Calculated properties

According to HSE06-D3//r²SCAN+rVV10, XeF2 on the clean rutile SnO2(110) surface (coverage 0.78 per nm², reacted: split into XeF (on O) and F (on Sn), 1 Xe-F bond opened) (remark: not checked against measurements; depends on the slab's thickness; other products may be lower) has an adsorption energy of the reacted state relative to the gas-phase molecule (negative if exothermic) of -2.22 eV.
At the B3LYP-D4/C-PCM level, the second transition state in the aqueous cleavage of the Si-O bond of Si(OSiH3)2(CH3)-OSiH3 (a cluster model of a low-k organosilicate) by F⁻ with NH4⁺ (3 further explicit waters, etchant at 1 mol/L, its parts already together, associative path; at this point: Si-O breaks) shows a Si–O(leaving group) distance of 2.432 Å and an imaginary frequency magnitude of 124 cm-1.
At the r2SCAN meta-GGA level, the point defect Ta_Mg in rutile magnesium difluoride shows a shortest Ta–F separation, defect charge +3 of 1.93 Å, a Ta off-site displacement, q = +3 of 0.49 Å, a shortest Ta–F separation, defect charge +1 of 2.05 Å, a Ta off-site displacement, q = +1 of 0.01 Å, a shortest Ta–F separation, defect charge 0 of 2.15 Å and a Ta off-site displacement, q = 0 of 0.00 Å.
According to optB88-vdW//rev-vdW-DF2, cyclo[CH(CH2CH3)CH2CH2CH2CH2] adsorbed on Ir(211) (remark: the same calculation in rev-vdW-DF2 missed its lab check) has a ΔE_ads (negative for stable adsorption) of -1.08 eV and a formation energy ΔE_f with respect to gaseous CH4 and H2 of 3.57 eV.